the vanadium tungsten rhenium boride VWReB6 (space group R-3m, no. 166) was studied in HSE06, where its calculated E_gap equals 0.00 eV.
Within r2SCAN+U, the tungsten rhenium oxide WReO4 (space group P2_12_12, no. 18) is found to have a bulk modulus K of 269 GPa.